Calculated properties

monoclinic Mg6S5Se in No. 12 by r2SCAN meta-GGA → ΔHf -1.65 eV/atom
tetragonal Mn2FeGa in No. 123 by BEEF-vdW (remark: doubtful) → ΔHf -0.06 eV/atom
trigonal YSc2In3N6 in No. 164 by rMS-RPBEl → ΔHf -0.64 eV/atom
tetragonal ordered In0.8Al0.2Sb in No. 82 by SevenNet-0 (machine-learned potential) → ΔHf -0.13 eV/atom
tetragonal NbZn2Ga in No. 123 by SevenNet-l3i5 (machine-learned potential) → ΔHf -0.28 eV/atom
Mg3Y3IrSi2 in P-62m by GAM → ΔHf -0.33 eV/atom
orthorhombic ordered Ti0.75Hf0.25 in No. 38 by PET-OMat-S (machine-learned potential) → ΔHf 0.04 eV/atom
orthorhombic K2PtS2 in No. 36 by r2SCAN-L → ΔHf -1.07 eV/atom
YInCO in P63mc by DFT-LDA → ΔHf -1.25 eV/atom
monoclinic Cr2TiNbHf2N6 in No. 5 by BEEF-vdW (remark: doubtful: it includes the strain energy of another functional's geometry) → ΔHf -1.12 eV/atom
ZnNi2AuN in P4/mmm by DFT-LDA (remark: doubtful: it includes the strain energy of another functional's geometry) → ΔHf -0.10 eV/atom
monoclinic K4BaSnSe2Te2 in No. 6 by mBEEF → ΔHf -1.17 eV/atom
LiBaIrH6 in F-43m by DFT (PBEsol) → ΔHf -0.54 eV/atom
rhombohedral Ga4PBi3 in No. 160 by r2SCAN meta-GGA → ΔHf -0.05 eV/atom
vacancy-ordered double perovskite Rb2TiCl6 in Fm-3m by PBEsol+SOC → ΔHf -1.89 eV/atom [expt.: formation enthalpy = -1767 kJ/mol]
hexagonal RhAl6Ge2 in No. 189 by PET-OMAD-S (machine-learned potential) → ΔHf -0.26 eV/atom
rhombohedral In4AlAsSb4 in No. 160 by PBEsol+D3(BJ) (remark: doubtful: it includes the strain energy of another functional's geometry) → ΔHf 0.00 eV/atom
trigonal Co2GaGe2 in No. 164 by TM → ΔHf -0.30 eV/atom
orthorhombic ScHfIr2 in No. 65 by DFT (PBEsol) → ΔHf -0.95 eV/atom
orthorhombic ordered HgS0.75Te0.25 in No. 38 by r2SCAN meta-GGA → ΔHf -0.19 eV/atom
Sn4STe3 in C2/m by HSE06 hybrid DFT → ΔHf -0.27 eV/atom
tetragonal Hf4ZnGa in No. 97 by HSE06 hybrid DFT → ΔHf -0.26 eV/atom
CoGe in Pnma by r2SCAN-L → ΔHf -0.11 eV/atom
tetragonal CuGa2AsS2 in No. 119 by PET-OMAD-S (machine-learned potential) → ΔHf -0.49 eV/atom